First-principles data

Task: estimate the r2SCAN result for rhombohedral Al4BP4Sb (R3m) (under an applied pressure of 3 GPa) (remark: without LO-TO splitting).
Answer: highest-frequency Γ mode without LO–TO splitting 568 cm⁻¹